{"formula": "Ba2MnNiAs2N", "sg": "P1", "xc": "MACE-MPA-0 (machine-learned potential)", "remark": "doubtful: the cell and its end members may not have kept one structure", "formation energy referenced to the C2/m phases of Ba2Ni2As2N and Ba2Mn2As2N [meV/atom]": -53.75}
{"formula": "Ba4Mn3NiAs4N2", "sg": "P1", "xc": "DFT (PBEsol)", "remark": "doubtful: the cell and its end members may not have kept one structure", "formation energy referenced to the C2/m phases of Ba2Ni2As2N and Ba2Mn2As2N [meV/atom]": -43.87}